Sc2V2O7 in C2/m / r2SCAN+SOC / net spin moment 0.2 Bohr magnetons per atom
tetragonal Ca2Ir4InGe3 in P-4m2, As substitutional on Ge (4-fold site), 16.7% As substitution / HSE / DOS near EF (about ±0.4 eV) 0.342 states/eV per atom
monoclinic YAl3O6 (001) in C2/c, 10.2 Å slab / DFT-LDA / ionization potential (IP) 6.5 eV
trirutile zinc tantalate, Ca substitutional on Ta, substituted fraction x = 1/8 / optB88-vdW (remark: doubtful: the moment doesn't fit the electron count, so bands are partly filled on this k-mesh) / calculated largest eigenvalue gap in the neighborhood of the Fermi level 2.672 eV / calculated HOMO-LUMO gap 0.000 eV; vs measured: undoped ZnTa2O6 (Pbcn): band gap = 4.36 eV